Calculations on an O atom (bonded to 1 In and 3 Zn; 2.94 Å from the defect) at an O vacancy holding two H (charge 0; as two H on metals; the missing O was bonded to 1 In, 1 Ga and 1 Zn; nearest metals Zn at 2.6 Å, In at 2.6 Å, Ga at 2.7 Å, Zn at 2.9 Å and Zn at 3.2 Å) in a-InGaZnO₄ at a low density of 5.53 g/cm³ with LAK on r²SCAN geometries (remark: such values missed their lab check; a learned potential made the glass; the sign means little, as η is near 1) yield a nuclear quadrupole coupling constant C_Q of ¹⁷O of 2.83 MHz.